## BaCaZn2Si2 (space group P-3m1, no. 164)
DFT (r2SCAN) results
lowest ω_opt(Γ) (< 0 if imaginary): 84.17 cm^-1

## Lu5ScWO12 (space group P1, no. 1), keeping the YLu5WO12 lattice
DFT-PBEsol results
lowest ω_opt(Γ) (< 0 if imaginary): 76.63 cm^-1
mean electronic dielectric constant ε_∞: 4.847
isotropically averaged refractive index n(λ → ∞): 2.202

## Ga3AlP2As2 (space group R3m, no. 160), biaxial ε_∥ = +2%, (11-20) plane
DFT (r2SCAN) results
lowest ω_opt(Γ) (< 0 if imaginary): 58.96 cm^-1

## BaSr3Co2Pd2N2 (space group Fmmm, no. 69), biaxial ε_∥ = -0.5%, (010) plane
PET-MAD-S 1.6 (machine-learned potential) results
lowest ω_opt(Γ) (< 0 if imaginary): -44.91 cm^-1

## Co2NiSn2 (space group R3m, no. 160)
PET-OMat-S (machine-learned potential) results
lowest ω_opt(Γ) (< 0 if imaginary): 88.42 cm^-1

## SrCu (space group R-3m, no. 166)
PET-MAD-S 1.6 (machine-learned potential) results
lowest ω_opt(Γ) (< 0 if imaginary): 72.29 cm^-1

## KNaCd2Bi2 (space group P4mm), on the lattice of KNaMg2Bi2
hybrid DFT (HSE06) results
lowest ω_opt(Γ) (< 0 if imaginary): 28.26 cm^-1

## Na3UO4 (space group I4/mmm, no. 139)
MACE-MPA-0 (machine-learned potential) results
lowest ω_opt(Γ) (< 0 if imaginary): -46.93 cm^-1

## CaMg5Se6 (space group C2/m, no. 12), biaxial ε_∥ = +1%, (100) plane
DFT-PBEsol results
lowest ω_opt(Γ) (< 0 if imaginary): 88.93 cm^-1
mean electronic dielectric constant ε_∞: 6.606
isotropically averaged refractive index n(λ → ∞): 2.570

## Ca2Al2Se5 (space group P-3m1, no. 164), biaxial ε_∥ = +1.5%, (0001) plane
MACE-MPA-0+D3(BJ) (machine-learned potential) results
lowest ω_opt(Γ) (< 0 if imaginary): 33.07 cm^-1

## TiNBr (space group R-3m), -3% uniaxial strain along [11-20]
rVV10 results
lowest ω_opt(Γ) (< 0 if imaginary): 75.02 cm^-1

## Ba4N2HI (space group R-3m, no. 166), +2.25% strain along [0001], no Poisson relaxation
DFT-PBEsol results
lowest ω_opt(Γ) (< 0 if imaginary): 19.49 cm^-1

## ZnHfO3 (space group R-3, no. 148)
DFT (r2SCAN) results
lowest ω_opt(Γ) (< 0 if imaginary): 110.0 cm^-1
mean electronic dielectric constant ε_∞: 4.328
isotropically averaged refractive index n(λ → ∞): 2.080
optical anisotropy Δn (n_e − n_o): -0.121

## Au4In3GaO8 (space group P-3m1, no. 164)
DFT-PBEsol results
lowest ω_opt(Γ) (< 0 if imaginary): 19.28 cm^-1

## Heusler TaCo2Al
DFT-PBEsol results
lowest ω_opt(Γ) (< 0 if imaginary): 197.5 cm^-1

## Sc6CoNi3Zn2 (space group I4mm), -0.8% biaxial strain in the (001) plane
DFT-PBEsol results
lowest ω_opt(Γ) (< 0 if imaginary): 84.09 cm^-1